{"compound": "CaAu2Ge", "space_group": "Pnma", "method": "DFT (r2SCAN)", "reflectance (450 nm) [%]": 53, "reflectance (550 nm) [%]": 45, "reflectance (633 nm) [%]": 43, "reflectance (650 nm) [%]": 45}
{"compound": "Sr4BiTe2Br", "space_group": "I4/mmm", "method": "r²SCAN+rVV10 shifted to the HSE06 gap", "computed onset above band gap [eV]": 0.06, "onset of direct absorption at 10 per μm [eV]": 2.45, "direct absorption at 589 nm [per μm]": 4.5, "efficiency of an ideal solar cell 0.5 μm thick by direct absorption [%]": 27.8}
{"compound": "La6Au2O", "space_group": "P2_1/c, monoclinic", "method": "DFT (r2SCAN)", "formation energy [eV per atom]": -1.1}
{"compound": "K3In(AsO4)2", "space_group": "C2/m", "method": "DFT (r2SCAN)", "formation energy [eV per atom]": -1.8}